[MEAM (force field)] Ti₃Ni₃Al₂ [Pm], +2% equibiaxial strain in (001), other strain components zero: strain-induced change in total energy = 10.55 meV atom⁻¹, mean in-plane stress (negative in compression) = 5.832 GPa
[PBE+D3(BJ)] BeGeS₃ [R3m], biaxially strained by -0.8% in the (0001) plane: strain-induced change in total energy = 1.968 meV atom⁻¹, mean in-plane stress (negative in compression) = -2.034 GPa
[PET-OMAD-S (machine-learned potential)] TiSnSSe₃, two-dimensional structure, uniaxially strained by -1% along a shortest lattice vector: strain-induced change in total energy = 0.662 meV atom⁻¹, uniaxial stress as force per unit width (positive for tension) = -0.560 N/m
[SevenNet-0 (machine-learned potential)] Cr₃Se₄, two-dimensional structure, +2% uniaxial strain along the shortest lattice vector, other dimensions fixed: strain-induced change in total energy = 1.837 meV atom⁻¹, uniaxial stress as force per unit width (positive for tension) = 1.765 N/m
[PBE+D3] wurtzite InSb [P63mc], +2.4% uniaxial strain along [1-100]: strain-induced change in total energy = 3.366 meV atom⁻¹, applied uniaxial stress (σ > 0 for tension) = 1.287 GPa
[PBEsol] Sr₂ZrSnO₆ [I4/m], -0.8% [001] uniaxial strain: strain-induced change in total energy = 0.812 meV atom⁻¹, applied uniaxial stress (σ > 0 for tension) = -2.278 GPa
[PET-MAD-S 1.6 (machine-learned potential)] Co₃PtGeSi₃ [R3], biaxially strained by +2.4% in the (0001) plane: strain-induced change in total energy = 9.477 meV atom⁻¹, mean in-plane stress (negative in compression) = 4.989 GPa
[PBEsol] rutile stannic oxide, +1.6% equibiaxial strain in (001), other strain components zero: strain-induced change in total energy = 6.580 meV atom⁻¹, mean in-plane stress (negative in compression) = 5.624 GPa
[Stillinger-Weber (force field)] hawleyite (cadmium(II) sulfide), -3% equibiaxial strain in (001), other strain components zero: strain-induced change in total energy = 21.37 meV atom⁻¹, mean in-plane stress (negative in compression) = -4.860 GPa
[MEAM (force field)] Fe₃Co₂Mn [P3̄m1], biaxially strained by +1% in the (0001) plane: strain-induced change in total energy = 2.983 meV atom⁻¹, mean in-plane stress (negative in compression) = 4.027 GPa
[SevenNet-l3i5 (machine-learned potential)] HfMo₂TiO₈ [P2/m], +1.5% [001] uniaxial strain: strain-induced change in total energy = 0.887 meV atom⁻¹, applied uniaxial stress (σ > 0 for tension) = 1.604 GPa
[GFN1-xTB (tight binding)] MnP-type nickel monosilicide [Pnma], +0.5% [010] uniaxial strain (remark: doubtful: it relaxed to a cell whose proportions differ from the given one's by over 8%): strain-induced change in total energy = 0.133 meV atom⁻¹, applied uniaxial stress (σ > 0 for tension) = 0.237 GPa